Computed values

CH3N(ads) → CH2N(ads) + H(ads) on CoSi2(110) with mixed Co/Si termination / harmonic transition-state theory on rev-vdW-DF2 (remark: this method missed its lab check on barriers) / log10 of the forward rate coefficient in s⁻¹ at 200 °C 0.5 / log10 of the forward rate coefficient in s⁻¹ at 300 °C 2.5 / log10 of the forward rate coefficient in s⁻¹ at 400 °C 3.9 / log10 of the backward rate constant in site⁻¹ s⁻¹ at 300 °C and unit coverages 8.5
reaction Ru(cymene)(chd)* → Ru(cyclo[C(CH(CH2)(CH3))CHCHC(CH3)CHCH])(chd)* + H* on Ru(10-15) precovered with 5.9 NH per nm², 1.69 nm² cell, chd: 1,3-cyclohexadiene, cymene: p-cymene / harmonic transition-state theory on RPBE//rev-vdW-DF2 (remark: the layer rearranges into a higher form than its reference, and a lower one may exist; an adsorbate's ring lies on the surface, and has nearly left its metal; an adsorbed state may be short-lived; the search may have missed a lower arrangement of the layer; a lower path, on which other bonds change too, may exist; may be too fast, as any rise to the separated fragments isn't counted; the reactant is unbound in this method, so this means little) / log10 of the forward rate coefficient in s⁻¹ at 200 °C 1.1 / log10 of the forward rate coefficient in s⁻¹ at 300 °C 3.1 / log10 of the forward rate coefficient in s⁻¹ at 400 °C 4.4
reaction (Cp)* → cyclo[CCHCHCHCH]* + H* on Ir(111) precovered with 3.9 N per nm², in-plane cell area 1.03 nm² / harmonic transition-state theory on rev-vdW-DF2 (remark: this method missed its lab check on clean surfaces' barriers) / log10 of the forward rate coefficient in s⁻¹ at 200 °C 2.6 / log10 of the forward rate coefficient in s⁻¹ at 300 °C 4.6 / log10 of the forward rate coefficient in s⁻¹ at 400 °C 6.1 / log10 of the backward rate constant in site⁻¹ s⁻¹ at 300 °C and unit coverages 8.4
reaction MoO2(acac)2* → MoO(acac)2* + O* on Mo(110) precovered with 1.1 acac per nm², 1.75 nm² cell, acac: acetylacetonate / harmonic transition-state theory on RPBE//rev-vdW-DF2 (remark: the program warned about an electronic state; the saddle has no imaginary mode on a rigid slab; the search may have missed a lower arrangement of the layer; may be too fast, as any rise to the separated fragments isn't counted) / log10 of the forward rate coefficient in s⁻¹ at 200 °C 8.5 / log10 of the forward rate coefficient in s⁻¹ at 300 °C 9.2 / log10 of the forward rate coefficient in s⁻¹ at 400 °C 9.7
reaction RuCl4* + AlH3* → AlH3Cl* + RuCl3* on the Al/Ru-terminated RuAl(110) surface / harmonic transition-state theory on RPBE//rev-vdW-DF2 (remark: only an estimate, as no saddle converged; further bonds break past the saddle) / log₁₀(k1/s⁻¹), forward step, per site with θ = 1 for each adsorbed reactant, T = 200 °C -0.2 / log₁₀(k1/s⁻¹), forward step, per site with θ = 1 for each adsorbed reactant, T = 300 °C 2.1 / log₁₀(k1/s⁻¹), forward step, per site with θ = 1 for each adsorbed reactant, T = 400 °C 3.7 / log10 of the backward rate constant in site⁻¹ s⁻¹ at 300 °C and unit coverages 6.1
the reaction CHC(O)CHC(O)O* → CC(O)CHC(O)O* + H* on Rh(100) / harmonic transition-state theory on optB88-vdW//rev-vdW-DF2 (remark: the same calculation in rev-vdW-DF2 missed its lab check on barriers) / log10 of the forward rate coefficient in s⁻¹ at 200 °C 6.7 / log10 of the forward rate coefficient in s⁻¹ at 300 °C 7.9 / log10 of the forward rate coefficient in s⁻¹ at 400 °C 8.7 / log10 of the backward rate constant in site⁻¹ s⁻¹ at 300 °C and unit coverages 6.1
the reaction MoBr4* → MoBr3* + Br* on Si-terminated tetragonal MoSi2(112) precovered with 16.9 Si per nm², 1.24 nm² cell / harmonic transition-state theory on rev-vdW-DF2 (remark: this method missed its lab check on clean surfaces' barriers; the surface itself rearranges; the layer rearranges into a lower form than its reference; an adsorbed state may be short-lived; the layer has a lower arrangement that the search missed; the saddle has no imaginary mode on a rigid slab; counts from the reactant's rearranged layer; may be too fast, as any rise to the separated fragments isn't counted) / log10 of the forward rate coefficient in s⁻¹ at 200 °C 10.4 / log10 of the forward rate coefficient in s⁻¹ at 300 °C 10.8 / log10 of the forward rate coefficient in s⁻¹ at 400 °C 11.0
bond scission in adsorbed SiICH2CHCH2 yielding SiCH2CHCH2* + I* on the Ni/Si termination of NiSi(010) (Miller indices for b < a < c) / harmonic transition-state theory on RPBE//rev-vdW-DF2 / log10 of the forward rate coefficient in s⁻¹ at 200 °C 10.2 / log10 of the forward rate coefficient in s⁻¹ at 300 °C 10.6 / log10 of the forward rate coefficient in s⁻¹ at 400 °C 10.8 / log10 of the backward rate constant in site⁻¹ s⁻¹ at 300 °C and unit coverages 10.4
cleavage of surface-bound AlI into adsorbed Al and I atoms on the Al-terminated (100) facet of NiAl / harmonic transition-state theory on RPBE//rev-vdW-DF2 / log10 of the forward rate coefficient in s⁻¹ at 200 °C 6.5 / log10 of the forward rate coefficient in s⁻¹ at 300 °C 7.5 / log10 of the forward rate coefficient in s⁻¹ at 400 °C 8.2 / log10 of the backward rate constant in site⁻¹ s⁻¹ at 300 °C and unit coverages 6.0 / log10 of the reaction probability per gas-surface collision at 300 °C 0.0
reaction TaBr5* → TaBr4* + Br* on Si-terminated TaSi2(10-12) precovered with 3.9 N(CH3)2 per nm², in-plane cell area 1.53 nm² / harmonic transition-state theory on RPBE//rev-vdW-DF2 (remark: it may split as it lands; the surface itself rearranges; may be too fast, as any rise to the separated fragments isn't counted; the reactant is unbound in this method, so this means little) / log10 of the forward rate coefficient in s⁻¹ at 200 °C -3.8 / log10 of the forward rate coefficient in s⁻¹ at 300 °C -0.9 / log10 of the forward rate coefficient in s⁻¹ at 400 °C 1.1
splitting of surface-bound Ta(CH3O)4(NH2) into surface-bound Ta(CH3O)3(NH2) and CH3O on the nitrogen-terminated (10-11) face of the epsilon phase of TaN / harmonic transition-state theory on rev-vdW-DF2 (remark: this method missed its lab check on barriers; a bond is so stretched that an adsorbate may be little more than its pieces) / log10 of the forward rate coefficient in s⁻¹ at 200 °C 12.0 / log10 of the forward rate coefficient in s⁻¹ at 300 °C 12.2 / log10 of the forward rate coefficient in s⁻¹ at 400 °C 12.3
reaction Pt(MeCp)(CH3)2* → Pt(CH3)2* + (MeCp)* on Pt(111) / harmonic transition-state theory on r2SCAN+rVV10//rev-vdW-DF2 (remark: the same calculation in rev-vdW-DF2 missed its lab check on barriers; an adsorbate's ring lies on the surface, and has nearly left its metal) / log10 of the forward rate coefficient in s⁻¹ at 200 °C 9.3 / log10 of the forward rate coefficient in s⁻¹ at 300 °C 10.1 / log10 of the forward rate coefficient in s⁻¹ at 400 °C 10.7
the reaction SiCl4* → SiCl3* + Cl* on Si-terminated Mo3Si(110) precovered with 16.3 O per nm², 1.35 nm² cell / harmonic transition-state theory on r2SCAN+rVV10//rev-vdW-DF2 (remark: the same calculation in rev-vdW-DF2 missed its lab check on clean surfaces' barriers; the surface itself rearranges; the layer rearranges into a lower form than its reference; the barrier may be too high, as the path starts above the reactants' lowest state; counts from the reactant's rearranged layer; the top may be too high, as its layer is in a higher form than the reactant's; the search may have missed a lower arrangement of the layer; may include a further rebuilding of the surface; the barrier may be too low, as DFT didn't follow the whole path; a lower path may have been missed; may be too fast, as any rise to the separated fragments isn't counted) / log10 of the forward rate coefficient in s⁻¹ at 200 °C -3.8 / log10 of the forward rate coefficient in s⁻¹ at 300 °C -0.9 / log10 of the forward rate coefficient in s⁻¹ at 400 °C 1.2
reaction Ti(CH3CH(CH3)O)* → Ti(CH3CH(CH2)O)* + H* on Si/Ti-terminated C54-TiSi2(131) (axes a < b < c) / harmonic transition-state theory on r2SCAN+rVV10//rev-vdW-DF2 (remark: the same calculation in rev-vdW-DF2 missed its lab check on barriers; the barrier may be too low, as DFT didn't follow the whole path) / log10 of the forward rate coefficient in s⁻¹ at 200 °C 7.3 / log10 of the forward rate coefficient in s⁻¹ at 300 °C 8.2 / log10 of the forward rate coefficient in s⁻¹ at 400 °C 8.8 / log10 of the backward rate constant in site⁻¹ s⁻¹ at 300 °C and unit coverages 9.8
elementary step AlH3I* → AlH3* + I* on D0₂₃-type ZrAl3(110) with Al termination / harmonic transition-state theory on r2SCAN+rVV10//rev-vdW-DF2 (remark: the same calculation in rev-vdW-DF2 missed its lab check on barriers) / log10 of the forward rate coefficient in s⁻¹ at 200 °C 11.5 / log10 of the forward rate coefficient in s⁻¹ at 300 °C 11.6 / log10 of the forward rate coefficient in s⁻¹ at 400 °C 11.7 / log10 of the backward rate constant in site⁻¹ s⁻¹ at 300 °C and unit coverages 8.3